Calculated properties

r²SCAN run on Mn2Co4GeSi in R-3m finished: volume = 11.2 Å³ per atom
r²SCAN run on Al2GaMoNb4 in I4/mcm finished: volume = 16.7 Å³ per atom
r²SCAN run on AlGa2O4 in Imma finished: volume = 10.3 Å³ per atom
r2SCAN+rVV10 run on Lu3Se2S2 in Cmmm finished: volume = 23.1 Å³ per atom
r²SCAN run on In2CdSiP4 in I-42m finished: volume = 23.4 Å³ per atom
r²SCAN run on BeMgSiS4 in I-4 finished: volume = 20.0 Å³ per atom
r2SCAN+rVV10 run on ZrTeSe2 in P21/m finished: volume = 30.3 Å³ per atom
r²SCAN run on Re2RuB6 in Cmcm finished: volume = 9.0 Å³ per atom